First-principles data

Y2O3 in the amorphous state, one He atom, at one cell's bottleneck, in a ring of 4 Y and 4 O atoms, centred 2.01 Å from the nearest atom of the undisturbed glass, closest contact He to O 2.20 Å, at the transition state by r2SCAN+rVV10 (remark: a learned potential made the glass) => highest harmonic eigenfrequency of the guest with the glass immobilised 590 cm-1, 2nd highest harmonic frequency of the guest (host atoms fixed) 240 cm-1
amorphous Ta2O5, one Kr atom, at one cell's lowest site, centred 2.49 Å from the nearest atom of the undisturbed glass, closest contact Kr to O 2.79 Å, at rest by r2SCAN+rVV10 (remark: a learned potential made the glass) => highest harmonic eigenfrequency of the guest with the glass immobilised 140 cm-1, 2nd highest harmonic frequency of the guest (host atoms fixed) 110 cm-1, 3rd highest guest harmonic frequency in the frozen-host approximation 70 cm-1
amorphous Al3O3N, one N2 molecule, at one cell's bottleneck, in a ring of 6 Al, 1 N and 5 O atoms, centred 0.91 Å from the nearest atom of the undisturbed glass, closest contact N to Al 2.17 Å, at the transition state by r2SCAN+rVV10 (remark: a learned potential made the glass; bonds of the glass change; for the intact gas, which may also react with the glass) => highest harmonic eigenfrequency of the guest with the glass immobilised 2380 cm-1, 2nd highest harmonic frequency of the guest (host atoms fixed) 410 cm-1, 3rd highest guest harmonic frequency in the frozen-host approximation 380 cm-1, 4th largest harmonic wavenumber of the guest species with the host immobilized 290 cm-1, 5th largest harmonic wavenumber of the guest species with the host immobilized 270 cm-1
TiSi2O6 in the amorphous state, one CH4 molecule, most stable site in a single supercell, center 2.75 Å from the nearest unperturbed host atom, shortest guest–host distance d(H–O) = 2.48 Å, static by r2SCAN+rVV10 (remark: a learned potential made the glass; bonds of the glass change; counted from a lower form of the glass) => 13th largest harmonic wavenumber of the guest species with the host immobilized 230 cm-1, 14th largest harmonic wavenumber of the guest species with the host immobilized 180 cm-1, 15th largest harmonic wavenumber of the guest species with the host immobilized 110 cm-1
GeO2 in the amorphous state, one N2 molecule, at one cell's bottleneck, in a ring of 8 Ge and 8 O atoms, centred 2.1 Å from the nearest atom of the undisturbed glass, closest contact N to O 2.56 Å, at the transition state by r2SCAN+rVV10 (remark: a learned potential made the glass; the top is approximate, as no saddle converged) => highest harmonic eigenfrequency of the guest with the glass immobilised 2500 cm-1, 2nd highest harmonic frequency of the guest (host atoms fixed) 250 cm-1, 3rd highest guest harmonic frequency in the frozen-host approximation 210 cm-1, 4th largest harmonic wavenumber of the guest species with the host immobilized 200 cm-1, 5th largest harmonic wavenumber of the guest species with the host immobilized 170 cm-1
Na2Si2O5 in the amorphous state, one H2O molecule, most stable site in a single supercell, center 0.79 Å from the nearest unperturbed host atom, shortest guest–host distance d(H–O) = 1.51 Å, static by r2SCAN+rVV10 (remark: a learned potential made the glass; bonds of the glass change; for the intact gas, which may also react with the glass) => highest harmonic eigenfrequency of the guest with the glass immobilised 3400 cm-1, 2nd highest harmonic frequency of the guest (host atoms fixed) 2630 cm-1, 3rd highest guest harmonic frequency in the frozen-host approximation 1650 cm-1, 4th largest harmonic wavenumber of the guest species with the host immobilized 1100 cm-1, 5th largest harmonic wavenumber of the guest species with the host immobilized 860 cm-1, 6th largest harmonic wavenumber of the guest species with the host immobilized 760 cm-1
amorphous silicon nitride with excess silicon and 13 at.% incorporated H (SiN:H, simulated as Si52N56H16), one He atom, most stable site in a single supercell, center 2.52 Å from the nearest unperturbed host atom, shortest guest–host distance d(He–H) = 2.56 Å, static by r2SCAN+rVV10 (remark: the glass is a bond-switching model) => highest harmonic eigenfrequency of the guest with the glass immobilised 180 cm-1, 2nd highest harmonic frequency of the guest (host atoms fixed) 90 cm-1, 3rd highest guest harmonic frequency in the frozen-host approximation 60 cm-1
As2Se3 in the amorphous state, one NH3 molecule, most stable site in a single supercell, center 2.76 Å from the nearest unperturbed host atom, shortest guest–host distance d(N–As) = 2.42 Å, static by r2SCAN+rVV10 (remark: a learned potential made the glass) => highest harmonic eigenfrequency of the guest with the glass immobilised 3510 cm-1, 2nd highest harmonic frequency of the guest (host atoms fixed) 3500 cm-1, 3rd highest guest harmonic frequency in the frozen-host approximation 3390 cm-1, 4th largest harmonic wavenumber of the guest species with the host immobilized 1620 cm-1, 5th largest harmonic wavenumber of the guest species with the host immobilized 1600 cm-1, 6th largest harmonic wavenumber of the guest species with the host immobilized 1160 cm-1